Simulation summary

* an N vacancy near the interface of Si3N4 on the polar faces of Al0.25Ga0.75N, 1.2 Å into the amorphous Si3N4 from interface 1, the metal face, (0001), of Al0.25Ga0.75N against Si3N4: DFT-r2SCAN (remark: one site in one model; shallow levels aren't counted) equilibrium charge state with EF = E_VBM of Al0.25Ga0.75N 3 e, equilibrium charge state with EF at the conduction band edge of Al0.25Ga0.75N -1 e